Calculated properties

At the r²SCAN level, a monoclinic V7Al45(100) slab (C2/m, No. 12) (half a layer of V termination above Al) shows an electron work function of 4.06 eV. According to r²SCAN, an orthorhombic ZrFe4Si2(100) slab (Pnnm, No. 58) (Fe termination above Fe and Si) has an electron work function of 4.01 eV. According to r²SCAN, a B27 FeB(001) slab (FeB termination above FeB) has an electron work function of 4.64 eV. Measurements on FeB (Pnma) find a work function of 3.6 eV. According to r²SCAN, a cubic ZrMn4Al(110) slab (F-43m, No. 216) (2 Mn termination above ZrMn2Al) has an electron work function of 3.77 eV. At the r²SCAN level, a monoclinic Y6S5(10-1) slab (C2/m, No. 12) (Y6S5 termination above Y6S5) shows an electron work function of 2.49 eV. At the r²SCAN level, an orthorhombic TcAl6(001) slab (Cmcm, No. 63) (2 Al termination above Al) shows an electron work function of 4.53 eV. According to r²SCAN, a rhombohedral Sc4IrCu2Al(10-11) slab (R-3m, No. 166) (half a layer of Al termination above Sc) has an electron work function of 3.46 eV. At the r²SCAN level, an orthorhombic Ru2P(100) slab (Pnma, No. 62) (Ru termination above Ru) shows an electron work function of 4.60 eV. At the r²SCAN level, a hexagonal EuZnSi(0001) slab (P63/mmc, No. 194) (Eu termination above ZnSi) shows an electron work function of 2.82 eV. According to r²SCAN, a tetragonal CoIn3(111) slab (P42/mnm, No. 136) (half a layer of In termination above In) has an electron work function of 4.10 eV. According to r2SCAN+rVV10, a rhombohedral Y8Si3AsTe4(01-12) slab (R-3m, No. 166) (2 Y termination above SiAsTe2) has an electron work function of 3.50 eV. According to r²SCAN, a rhombohedral ScIr3Si7(11-23) slab (R-3c, No. 167) (Si termination above 2 Si) has an electron work function of 4.90 eV.